DFT results

HSE06 gives BiIrSe2S (space group Pnma, No. 62) a computed direct band gap of 1.77 eV. r2SCAN predicts that RbEuAs2O7 (space group R3, No. 146) has a computed direct band gap of 0.78 eV. r²SCAN+D4 predicts that Y6Bi2Se5S7 (space group Pm, No. 6) has a computed direct band gap of 2.01 eV. HSE06 gives Rb3AcF6 (space group P21/c, No. 14) a computed direct band gap of 7.65 eV. HSE06 predicts that Li3CuSe2 (space group Ibam, No. 72) has a computed direct band gap of 3.15 eV. r²SCANh predicts that Pb2Te2O7 (space group Ima2, No. 46) has a computed direct band gap of 2.46 eV, a computed fundamental gap including spin–orbit effects of 2.40 eV, a volumetric mass density of 7.75 g/cm3 and an energy above the convex hull of competing phases of 132 meV atom⁻¹. HSE06 predicts that SnIr2Se5 (space group P2/m, No. 10) has a computed direct band gap of 1.41 eV. HSE06 predicts that InOF (space group F-43m, No. 216) has a computed direct band gap of 3.31 eV.